the reaction BCl2* → BCl* + Cl* on Ni(111) / rev-vdW-DF2 / r(B···Cl) of the scissile bond in the transition structure: 2.02 Å / magnitude of the TS imaginary frequency with the slab atoms held fixed: 57 cm^-1 / q$_{Bader}$(ads) at the TS: -0.28 e / ΔZPE‡ (forward): -0.01 eV
Cl-transfer step from adsorbed BH$_{2}$Cl to the Rh(111) surface, BH$_{2}$Cl* → BH$_{2}$* + Cl* / rev-vdW-DF2 / r(B···Cl) of the scissile bond in the transition structure: 2.50 Å / magnitude of the TS imaginary frequency with the slab atoms held fixed: 123 cm^-1 / q$_{Bader}$(ads) at the TS: -0.24 e / ΔZPE‡ (forward): -0.02 eV
surface reaction BCl(ads) → B(ads) + Cl(ads) on W(110) / rev-vdW-DF2 / r(B···Cl) of the scissile bond in the transition structure: 2.44 Å / magnitude of the TS imaginary frequency with the slab atoms held fixed: 170 cm^-1 / q$_{Bader}$(ads) at the TS: -1.06 e / ΔZPE‡ (forward): -0.01 eV